clean (110)-oriented NiAl surface, surface Al atom (bonded to 6 Ni and 4 Al, and to Br of the adsorbate; 0.1 Å above the adsorbate-free surface's top heavy atom; one of 4 alike) beside intact adsorbed TiBr4, adsorbed at a surface density of 1.08 × 10¹⁴ per cm²; RPBE ΔSCF on r²SCAN+rVV10 geometries (remark: its lab check passed, but had no case like this; its calibration, in a metal, may not carry over); Al 2p3/2 core-level binding energy relative to E_F (calibrated against one experimental peak) 72.81 eV